{"compound": "Ti5TaRu6", "space_group": "Cmmm", "system": "biaxial ε∥ = -3%, (100) plane", "method": "r2SCAN", "distance from ruthenium to the furthest atom in its first coordination sphere [Å]": 2.698, "out-of-plane strain normal to (100) [%]": 2.531}
{"compound": "TiRuSi", "space_group": "Pnma", "method": "r2SCAN", "distance from ruthenium to the furthest atom in its first coordination sphere [Å]": 2.408}
{"compound": "TaMoRu2Ni2Si6", "space_group": "Cm", "system": "+1% uniaxial strain along [001]", "method": "r2SCAN", "distance from ruthenium to the furthest atom in its first coordination sphere [Å]": 2.538, "mean strain normal to the load axis [%]": -0.397}
{"compound": "Mo3RuCN", "space_group": "Imm2", "system": "-0.5% [100] uniaxial strain", "method": "r2SCAN", "distance from ruthenium to the furthest atom in its first coordination sphere [Å]": 2.154, "mean strain normal to the load axis [%]": 0.146}
{"compound": "La4Ru4AlGa", "space_group": "C2", "system": "biaxial ε∥ = +1.2%, (100) plane", "method": "r2SCAN", "distance from ruthenium to the furthest atom in its first coordination sphere [Å]": 3.269, "out-of-plane strain normal to (100) [%]": -1.254}
{"compound": "RuO4", "space_group": "C2/c", "system": "-1% biaxial strain in the (100) plane", "method": "r²SCAN+D3(BJ)", "distance from ruthenium to the furthest atom in its first coordination sphere [Å]": 1.689, "out-of-plane strain normal to (100) [%]": 0.578}
{"compound": "Sc8Ru6CoRh", "space_group": "Cmmm", "method": "r2SCAN", "distance from ruthenium to the furthest atom in its first coordination sphere [Å]": 2.769}